{"compound": "Dy2MgSnO6", "space_group": "P21/c", "method": "r2SCAN", "remark": "4f moments left out", "magnetic moment [μB per atom]": 0.00}
{"compound": "In2Te", "space_group": "P-3m1", "method": "r2SCAN", "K0 [GPa]": 27}
{"compound": "perovskite SrTaO2N", "space_group": "I4/mcm", "method": "HSE06 with spin-orbit coupling where it matters, at 300 K", "density of states effective mass for electrons mde with the HSE06 hybrid functional [m_e]": 0.78}
{"compound": "Ti2NbPd", "space_group": "P4/mmm", "method": "r2SCAN+rVV10", "shear elastic modulus [GPa]": 54, "Young's modulus of elasticity [GPa]": 146}
{"compound": "Tb5SiSe5 (001)", "space_group": "C2/m", "method": "r2SCAN+rVV10", "work function φ [eV]": 4.11}
{"compound": "ScHf3N4", "space_group": "Pm-3m", "system": "dilute B impurity", "method": "r2SCAN", "ΔH_sol(B on N site) [eV]": -1.54, "heat of solution of boron on the nitrogen sublattice at the solubility limit [eV]": -0.03, "ΔV per B-for-N substitution [Å^3]": 5.1}
{"compound": "NiP (111)", "space_group": "Pbca", "system": "without spin polarization", "method": "r2SCAN", "γ_surf [J m⁻²]": 1.29}
{"compound": "Ta3O6N", "space_group": "Cm", "system": "Os replacing Ta", "method": "the study of a defect in DD-RSH-CAM (in r2SCAN's lattice)", "DD-RSH-CAM donor transition level below the conduction band minimum [eV]": 2.53, "defect acceptor level above the VBM (DD-RSH-CAM) [eV]": 2.61}